Q: What does PBEsol give for LiHTe (Ama2) (remark: without LO-TO splitting)?
A: The highest zone-center phonon frequency is 1967 cm-1.

Task: estimate the PBEsol result for CsZn4BiAs2 (P4/mmm) (at 1.5 GPa).
Answer: lowest optical phonon at the zone centre (negative if imaginary) -36.59 cm⁻¹

Task: estimate the r2SCAN result for Ta2WN3 (Cm).
Answer: volume 10.6 Å³/atom

Q: What does r²SCAN+D3(BJ) give for SrH2Se2 (C2/m)?
A: The volume is 24.4 Å³/atom.

Task: estimate the r²SCAN+D3(BJ)-ATM result for CsIS2O (Cm).
Answer: static dielectric constant 7.8

Q: What does r2SCAN give for Fe2LaC2 (I4/mmm)?
A: The density of states within about 0.2 eV of the Fermi level is 0.648 states/eV per atom.

Task: estimate the PBEsol result for Pt5Ta (Cmmm).
Answer: density of states within about 0.2 eV of the Fermi level 0.739 states/eV per atom

Q: What does HISS+SOC give for Pb4Se2STe (Cm) (-1% uniaxial strain along [001])?
A: The energy relative to the unstrained cell is 0.376 meV/atom and the uniaxial stress, positive in tension is 0.341 GPa.

Q: What does PBEsol give for Zn4SeS3F4 (P1)?
A: The volume is 20.2 Å³/atom.

Task: estimate the HSE06 result for NiV3Nb2 (R-3m).
Answer: volume 14.3 Å³/atom

Task: estimate the PET-MAD-S 1.6 (machine-learned potential) result for Ni3Sn (I4/mmm) (-3% biaxial strain in the (110) plane, other dimensions held).
Answer: energy relative to the unstrained cell 29.41 meV/atom and mean in-plane stress, positive in tension -13.63 GPa

Q: What does rMS-RPBEl give for RuMnW2 (Fm-3m)?
A: The density of states within about 0.2 eV of the Fermi level is 1.037 states/eV per atom, the spin polarisation near the Fermi level is 21.88 % and the largest spin moment on one atom is 2.026 μB.

Q: What does PET-OMAD-S (machine-learned potential) give for InGaAl2P4 (Amm2) (+0.5% biaxial strain in the (001) plane)?
A: The volume is 21.6 Å³/atom.

Task: estimate the DD-r²SCANH result for wurtzite-kesterite copper zinc silicon sulfide ((100)-plane biaxial strain: +1.2%).
Answer: theoretical band gap 3.21 eV
In experiments on unstrained Cu2ZnSiS4 (α), the band gap is 3.0 eV (approximate value).

Q: What does PBEsol give for GaZn2Mo (P4/mmm)?
A: The bulk modulus is 156 GPa.

Task: estimate the sX-LDA result for MgZnHg4Se4Te2 (Cm) (remark: doubtful: it includes the strain energy of another functional's geometry).
Answer: energy of mixing from MgZn5Se4Te2 and MgHg5Se4Te2 in the P31m structure -3.099 meV/atom

Task: estimate the rev-vdW-DF2 result for lutetium hexaboride (Pm-3m) (remark: without LO-TO splitting).
Answer: highest zone-center phonon frequency 1380 cm-1

Task: estimate the PBEsol result for magnesium acetylide (P42/mnm) ((110)-plane biaxial strain: -0.8%).
Answer: energy relative to the unstrained cell 1.244 meV/atom and mean in-plane stress, positive in tension -1.713 GPa

Q: What does vdW-DF-cx give for Al2AsPSe6Te2 (P1) (remark: doubtful: it includes the strain energy of another functional's geometry)?
A: The formation energy is -0.23 eV/atom.

Q: What does r2SCAN give for TiHf2CN2 (I4/mmm) (constrained to the Hf2ZrCN2 lattice)?
A: The resistivity times mean free path, ρλ (along c) is 24.41 10⁻¹⁶ Ω m².

Q: What does PBEsol give for La4SeS3Cl4 (Pm)?
A: The longitudinal speed of sound in a polycrystal is 4.693 km/s, the transverse speed of sound in a polycrystal is 2.496 km/s and the elastic Debye temperature is 291.1 K.

Q: What does HSE06 give for Sr2PbO4-type cadmium stannate?
A: The theoretical band gap is 2.05 eV.

Task: estimate the r2SCAN result for CaB2HfO6 (R-3c) ((0001) in-plane biaxial strain of -3.6%, no out-of-plane cell relaxation).
Answer: lowest optical phonon at the zone centre (negative if imaginary) 26.31 cm⁻¹, mean electronic relative permittivity 3.229, long-wavelength refractive index (mean over directions) 1.797 and birefringence (extraordinary less ordinary index) -0.089

Q: What does PBEsol give for YIn2Sc2N5 (R3m)?
A: The lowest optical phonon at the zone centre (negative if imaginary) is 78.82 cm⁻¹, the mean electronic relative permittivity is 9.342, the lattice thermal conductivity across the c axis at 300 K is 9.529 W/(m K) and the long-wavelength refractive index (mean over directions) is 3.056.